Sn$_{2}$S$_{3}$Se (Cm, No. 8), As-on-S substitution (As$_\text{S}$) (site 3 of 3), 16.7% As doping / r2SCAN+D3(BJ) / lattice parameter a 13.24 Å / lattice parameter b 3.781 Å / unit-cell parameter c 6.531 Å / mean dopant-site bond length (CN = 3) 2.689 Å / relative change in volume per atom -2.529 %
Au, substitutional Ca impurity (Ca$_\text{Au}$), 3.7% Ca doping / PBEsol / lattice parameter a 4.100 Å / mean dopant-site bond length (CN = 12) 2.912 Å / relative change in volume per atom 1.358 %
Ta$_{2}$AlC (R3m, No. 160) / r2SCAN / lattice parameter a 3.068 Å / unit-cell parameter c 21.01 Å / mass density 11.66 g/cc / average nearest-neighbor distance 2.341 Å / shortest interatomic contact 2.173 Å; vs experimental value: Ta2AlC (P63/mmc): density = 11.82 g/cm³
HgZnTe$_{2}$ (I$\bar{4}$2d, No. 122), Bi-on-Te substitution (Bi$_\text{Te}$), on 1 of 16 sublattice sites / r2SCAN / lattice parameter a 6.326 Å / unit-cell parameter c 12.75 Å / mean dopant-site bond length (CN = 4) 2.758 Å / relative change in volume per atom 0.348 %
Ag5Cu3 (R3m) / r2SCAN / lattice parameter a 2.812 Å / unit-cell parameter c 53.44 Å / mass density 9.935 g/cc / average nearest-neighbor distance 2.670 Å / shortest interatomic contact 2.469 Å
Mn$_{3}$Fe$_{3}$PtNi (P4mm, No. 99), Cr-on-Mn substitution (Cr$_\text{Mn}$) (next to 4 Fe, 4 Mn and 4 Ni), on 1 of 12 sublattice sites / PBEsol (remark: doubtful) / lattice parameter a 3.545 Å / unit-cell parameter c 7.095 Å / mean dopant-site bond length (CN = 12) 2.475 Å / relative change in volume per atom 0.029 %
Li$_{2}$B$_{2}$S$_{5}$ (Cmcm, No. 63), C-on-B substitution (C$_\text{B}$), on 1 of 8 sublattice sites / HSE06 / lattice parameter a 15.87 Å / lattice parameter b 6.525 Å / unit-cell parameter c 6.944 Å / mean dopant-site bond length (CN = 3) 1.730 Å / relative change in volume per atom -0.681 %
TiNbWO$_{8}$ (Amm2, No. 38), Ta-on-Nb substitution (Ta$_\text{Nb}$), on 1 of 4 sublattice sites / r2SCAN / lattice parameter a 3.831 Å / lattice parameter b 6.616 Å / unit-cell parameter c 10.16 Å / mean dopant-site bond length (CN = 7) 2.030 Å / relative change in volume per atom 0.186 %